DFT results

[TASK] Si dangling bond (backed by three N) near the interface of SiO2 on Si3N4, 2.0 Å into the amorphous Si3N4 from interface 1 (remark: one site in one model; the glass itself may hold the carrier; the same calculation in HSE06 missed its lab check): (+1/0) charge transition level above the VBM of amorphous Si₃N₄ = 0.49 eV